Calculated properties

Compound, System, Method, Remark, Result
amorphous HfO2 with 6.7 OH per nm², "reaction HfCl4 → HfCl3* + Cl* at a full inhibitor layer of dichlorodimethylsilane (bound by SiMe2Cl2 + H* → SiC2H6Cl* + HCl; 3.3 per nm²), less one molecule per cell,, 1.19 nm² cell", rev-vdW-DF2//r²SCAN+rVV10, not checked against measurements; one patch of a glass that a learned potential made, "ΔE, separated reactants → adsorbed products -0.60 eV"
pristine Co(0001), "reaction Hf(NMe2)4 → Hf(NMe2)3* + NMe2* (Hf(NMe2)4 = tetrakis(dimethylamido)hafnium) at a full inhibitor layer of butanal (bound by butanal → C4H7O* + ½ H2; 6.1 per nm²), less one molecule per cell,, slab cell with a surface area of 1.47 nm²", rev-vdW-DF2//r²SCAN+rVV10, "not checked against measurements; a structure isn't fully relaxed; from a constrained structure, not a true saddle; the reference layer relaxed to a lower form", apparent activation energy relative to the separated reactants 3.39 eV; activation barrier from the adsorbed state 3.95 eV